crystal	space group	system	theory	remark	result
gaseous SnF3(OH)⁺	-	doublet, cation of: trifluoro(hydroxo)tin	ωB97X-D3(BJ)	-	zero-point energy 0.470 eV; lowest harmonic wavenumber 87 cm-1; highest harmonic wavenumber 3565 cm-1
adsorbate-free (111) surface of CoSi₂ with Si/Co/Si as its top three atomic layers	-	Cl atom (bonded to Si and Co of the surface) of reacted SiMeCl3 (split into CH3Cl2Si (on Co and Si) and Cl (on Co and Si)), coverage 0.91 × 10¹⁴ cm⁻²	r2SCAN+rVV10	other products may be lower	bond length Cl-Si (to the surface) 2.17 Å; bond length Cl-Co (to the surface) 2.41 Å; height above the adsorbate-free surface's top heavy atom 1.7 Å
α-cristobalite SiO₂(101) slab bearing 4.9 NH₂ per square nanometer of surface	-	band of the symmetric C-H stretch of CH3 bonded to Si (3 modes per cell) at the reacting site after the step N-H* + SiMe3(NMe2) → N-SiMe3* + HNMe2, A_cell = 1.6 nm²	rev-vdW-DF2	not checked against measurements; one of several forms of this termination; the product may have lower forms	infrared intensity (per cell, field normal to the surface) 7.6 km/mol
anatase TiO2	I41/amd	interstitial H next to interstitial H, charge +2, C2h symmetry	r2SCAN meta-GGA	-	bond length H-O (the 2nd shortest at the defect) 0.976 Å; distance H···O (to the nearest acceptor that the other of the defect's two H faces) 2.138 Å; bond length H-O (the shortest at the defect) 0.976 Å; distance H···O (to the nearest acceptor that one of the defect's two H faces) 2.138 Å; net spin moment 0 μB
[La(C₆H₅O₇)(H₂O)₆] species in an aqueous medium	-	tricapped trigonal prismatic, singlet, ligand bound by 3 carboxyl O, protonated at alcohol O; ligand, in any protonation state: citrate	ωB97M-V/SMD//B3LYP-D4 with no outer waters	-	HOMO energy -9.665 eV; LUMO energy (may be a diffuse state) 0.408 eV; continuum solvation energy -378.3 kJ/mol; dipole moment 25.68 D
o-Hf₀.₅Zr₀.₅O₂ (Pca2₁, polar)	-	(001) layer biaxially strained by 0%, one Hf₁₆Zr₁₆O₆₄ quasirandom cell, no configurational averaging	r2SCAN meta-GGA	not checked against measurements	lattice constant a 5.267 Å; lattice constant b 5.051 Å; lattice constant c 5.078 Å
reaction [In(H₂O)₆]³⁺ + C₂H₄NO₂⁻ ⇌ [In(C₂H₄NO₂)(H₂O)₄]²⁺ + 2 H₂O in aqueous solution	-	ligand, in any protonation state: glycinate	DLPNO-CCSD(T)/CBS//B3LYP-D4 plus ωB97M-V/SMD solvation with no outer waters	the same calculation in ωB97M-V/SMD missed its lab check; the method's mean absolute error on like measurements is 9.5 log units	log10 of the binding constant at 25 °C 21.5
amorphous InGaZnO4 (cooled at 270 K/ps)	-	O atom (bonded to 2 Ga and 1 Zn; to 2 Ga and 2 Zn without the defect; 3.37 Å from the defect) at an O vacancy (charge +2; the missing O was bonded to 1 In, 1 Ga and 1 Zn; nearest metals Ga at 1.7 Å, Zn at 2.4 Å, In at 2.9 Å, Zn at 3.1 Å and In at 3.6 Å)	r2SCAN meta-GGA	such values missed their lab check; a learned potential made the glass; the structure isn't a minimum in HSE06	quadrupole coupling C_Q of ¹⁷O 6.00 MHz; field-gradient asymmetry η 0.53
polar orthorhombic (Pca21) Hf₀.₅Zr₀.₅O₂ with Ga on 6.25% of the cation sites and compensating vacancies on 1.56% of the O sites	-	uniform switching with polar-spacer interchange, (001) film, ε_biax = +1%, one quasirandom Hf₁₅Zr₁₅Ga₂O₆₃ cell	HSE06 on r2SCAN+rVV10 geometries	-	theoretical band gap (at the transition state) 5.1 eV
zinc-blende AlAs	-	ruthenium replacing aluminum (Ru_Al)	DD-RSH-CAM	-	zero phonon line (electron capture at charge +1) 1.36 eV; relaxation energy (electron capture at charge +1) 0.25 eV; mean phonon energy (electron capture at charge +1) 30 meV; lower bound on the Huang Rhys factor (electron capture at charge +1) 8.4; classical barrier to nonradiative capture (electron capture at charge +1) 1.22 eV; emission peak if radiative (electron capture at charge +1) 1.10 eV
rutile-phase TiO₂ with 1 substitutional Sn on the Ti sublattice per 8-formula-unit supercell	-	fully strained (101) epi film on RuO₂, SG P-1, ideal rutile a, b, c axes	r2SCAN+rVV10	not checked against measurements; for one orientation of the dopants	lattice constant a 4.617 Å; lattice constant b 4.466 Å; lattice constant c 2.997 Å; volume per formula unit 30.89 Å³; largest deviation of a cell angle from 90° 1.5 degrees
monoclinic HfO2	P21/c	Au on Hf's site, net spin 1 μB at charge -4 and 0 μB at charge -5	DD-r2SCAN	it has rearranged away from the named sites; one charge is never the lowest (negative U); an unsure charge correction; the host also self-traps holes; such values missed their lab check	vertical emission energy if radiative (hole capture at charge -5) 3.49 eV; vertical photoionization energy (hole release from charge -4) 6.18 eV